Mo(110), with half a layer of O in threefold hollows (2×1), surface Mo atom (bonded to O and 10 Mo, and to C of the adsorbate; 1.1 Å below the adsorbate-free surface's top heavy atom) beside intact adsorbed 3-hexyne, coverage 0.89 per nm² by r2SCAN ΔSCF on r2SCAN+rVV10 geometries (remark: its lab check passed, but had no case like this; a bond of the surface opens) → Fermi-referenced Mo 3d5/2 XPS binding energy calibrated to a single measured peak 228.23 eV, Mo 3d5/2 chemical shift referenced to the substrate's own Mo 3d5/2 line 0.34 eV, Mo 3d5/2 BE shift from the substrate line (initial-state part only) 0.39 eV, Mo 3d5/2 core-level shift from the substrate line (final-state part only) -0.05 eV